Fm-3m NaBr(100) on Pmn21 AgCd2GaS4(100) by r2SCAN+rVV10 with HSE06 band edges => VBM of NaBr relative to AgCd$_2$GaS$_4$ -1.34 eV, CBM of NaBr relative to AgCd$_2$GaS$_4$ 1.77 eV